Computed values

Q: What does rev-vdW-DF2 give for an ordered monolayer of the phosphonic acid C6H7O3P (R-PO(OH)2 → RPO3* + H2, R = phenyl) on adsorbate-free Co(0001) surface (3.17 molecules per nm², 1 per cell)?
A: The mean molecule–substrate bond count is 5 per molecule and the average O(molecule)–Co(surface) bond distance is 2.11 Å.

Q: What does rev-vdW-DF2 give for an ordered monolayer of the carboxylic acid C7H6O2 (R-COOH → RCOO* + H*, R = phenyl, H* on a surface anion) on (001) face of bare monoclinic WO₃ (3.69 molecules per nm², 2 per cell) (remark: protons moved, so the layer isn't quite the equation's product)?
A: The mean molecule–substrate bond count is 1 per molecule and the average O(molecule)–W(surface) bond distance is 2.27 Å.

Q: What does rev-vdW-DF2 give for an ordered monolayer of the carboxylic acid C13H10O2 (R-COOH → RCOO* + H*, R = biphenyl-4-yl, H* on a surface anion) on clean anatase TiO₂(101) surface (2.58 molecules per nm², 1 per cell)?
A: The mean molecule–substrate bond count is 2 per molecule and the average O(molecule)–Ti(surface) bond distance is 2.08 Å.

Q: What does rev-vdW-DF2 give for an ordered monolayer of the amine C6H7N (R-NH2 → RNH2*, R = phenyl) on (-111) face of bare monoclinic HfO₂ (4.58 molecules per nm², 2 per cell) (remark: protons moved, so the layer isn't quite the equation's product)?
A: The mean molecule–substrate bond count is 1 per molecule and the average N(molecule)–Hf(surface) bond distance is 2.30 Å.

Task: estimate the rev-vdW-DF2 result for an ordered monolayer of the sulfonic acid C6H6O3S (R-SO3H → RSO3* + H*, R = phenyl, H* on a surface anion) on adsorbate-free α-Al₂O₃(0001) (2.56 molecules per nm², 1 per cell).
Answer: mean molecule–substrate bond count 1 per molecule and adsorbate oxygen to surface aluminum bond length 1.81 Å

Task: estimate the rev-vdW-DF2 result for an ordered monolayer of the carboxylic acid C13H10O2 (R-COOH → RCOO* + ½ H2, R = biphenyl-4-yl) on adsorbate-free Mo(110) surface (4.09 molecules per nm², 2 per cell) (remark: a carboxylate has bent over, and binds through its carbon too).
Answer: mean molecule–substrate bond count 6 per molecule, average O(molecule)–Mo(surface) bond distance 2.18 Å and average C(molecule)–Mo(surface) bond distance 2.51 Å

Q: What does rev-vdW-DF2 give for an ordered monolayer of the thiol C7H8S (R-SH → RS* + ½ H2, R = benzyl) on adsorbate-free Cu(111) surface (5.21 molecules per nm², 2 per cell) (remark: without the metal adatoms that real thiolates bind)?
A: The mean molecule–substrate bond count is 2.5 per molecule and the average S(molecule)–Cu(surface) bond distance is 2.37 Å.

Task: estimate the rev-vdW-DF2 result for an ordered monolayer of the thiol C12H10S (R-SH → RS* + H*, R = biphenyl-4-yl, H* on a surface anion) on bare Cu2O(111) (4.84 molecules per nm², 3 per cell) (remark: a non-stoichiometric surface may be more stable; the molecules pull a cation off the surface, and may etch it).
Answer: mean molecule–substrate bond count 2 per molecule and average S(molecule)–Cu(surface) bond distance 2.18 Å

Task: estimate the rev-vdW-DF2 result for an ordered monolayer of the silanetriol C6H8O3Si (O-H* + R-Si(OH)3 → O-Si(OH)2R* + H2O, R = phenyl) on α-quartz SiO₂(0001) with a surface concentration of geminal silanols of 9.7 × 10¹⁴ cm⁻² (3.25 molecules per nm², 2 per cell) (remark: the silanes aren't cross-linked).
Answer: mean molecule–substrate bond count 1 per molecule and average Si(molecule)–O(surface) bond distance 1.65 Å

Task: estimate the rev-vdW-DF2 result for an ordered monolayer of the phosphonic acid C12H11O3P (R-PO(OH)2 → RPO3H* + ½ H2, R = biphenyl-4-yl) on adsorbate-free W(110) surface (4.72 molecules per nm², 2 per cell).
Answer: mean molecule–substrate bond count 3 per molecule and average O(molecule)–W(surface) bond distance 2.24 Å

Task: estimate the rev-vdW-DF2 result for an ordered monolayer of the phosphonic acid C2H7O3P (R-PO(OH)2 → RPO3H* + ½ H2, R = ethyl) on clean (100) facet of TiN (3.2 molecules per nm², 2 per cell).
Answer: mean molecule–substrate bond count 2 per molecule and average O(molecule)–Ti(surface) bond distance 2.08 Å

Q: What does rev-vdW-DF2 give for an ordered monolayer of the phosphonic acid C12H11O3P (R-PO(OH)2 → RPO3H* + ½ H2, R = biphenyl-4-yl) on bare Ru(0001) (4.54 molecules per nm², 2 per cell)?
A: The mean molecule–substrate bond count is 3 per molecule and the average O(molecule)–Ru(surface) bond distance is 2.23 Å.